{"compound": "sphalerite (zinc sulfide)", "system": "(110) face, 7.6 Å thick", "method": "DFT-r2SCAN", "surface energy [J/m2]": 0.54}
{"compound": "2H-tungsten ditelluride", "system": "isolated sheet, 2-layer", "method": "DFT (LDA)", "ionization potential [eV]": 4.86}
{"compound": "Cd1 Hg2 Mg2 S5", "space_group": "I4̄m2", "method": "HSEsol", "calculated smallest direct gap [eV]": 1.916}
{"compound": "S3 Se1 Sn2", "space_group": "P3̄m1", "method": "RPBE+D3", "calculated band gap [eV]": 1.10}